Simulation summary

Fe4Co in I4/mmm, (001) surface, 14.3 Å film / DFT-PBE / average nearest-neighbor distance 2.450 Å / vertical distance between the film's topmost and bottommost nuclei 12.82 Å / separation of the closest pair of atoms 2.448 Å
ordered PtSTe₀.₇₅Se₀.₂₅, two-dimensional crystal / DFT-PBEsol / average nearest-neighbor distance 2.484 Å / out-of-plane distance between the outermost atoms 2.664 Å / lattice constant a 7.432 Å / Se–neighbour distance averaged over the 3 closest atoms 2.464 Å / Te–neighbour distance averaged over the 3 closest atoms 2.603 Å